Computed values

crystal; space group; case; functional; remark; result
Ge3TiO8; No. 71; in the Ge3SiO8 lattice; GLLB-SC; -; reciprocal of the direction-averaged inverse hole effective mass 1.492 mₑ
CSi5N8; No. 216; -; GFN1-xTB (tight binding); -; "reciprocal of the direction-averaged inverse hole effective mass 0.954 mₑ; shear modulus (VRH average) 203.6 GPa; E_Hill 490.4 GPa; elastic constant C11 530.1 GPa; elastic constant C12 149.3 GPa"
LaAlNb2O8; No. 5; -; DFT (r2SCAN); -; reciprocal of the direction-averaged inverse hole effective mass 1.573 mₑ
Ba3ZrTi2O9; No. 35; +1.6% equibiaxial strain in (100); DFT (PBEsol); doubtful; reciprocal of the direction-averaged inverse hole effective mass 1.203 mₑ
YScAlInN4; Cm; -1.2% uniaxial strain along [001]; rSCAN; -; reciprocal of the direction-averaged inverse hole effective mass 0.667 mₑ
MgCd3Se4; No. 38; [100] axis strained by +3%, remaining dimensions unchanged; DFT (PBE); -; "reciprocal of the direction-averaged inverse hole effective mass 0.240 mₑ; energy relative to the unstrained structure 5.446 meV per atom; tension-positive uniaxial stress 2.004 GPa"
KBiHf2O6; No. 25; uniaxial [100] strain of +3%; DFT (r2SCAN); doubtful; reciprocal of the direction-averaged inverse hole effective mass 1.701 mₑ
elpasolite Cs2AgSbCl6; -; -1% equibiaxial strain in (110); DFT (LDA); -; reciprocal of the direction-averaged inverse hole effective mass 0.322 mₑ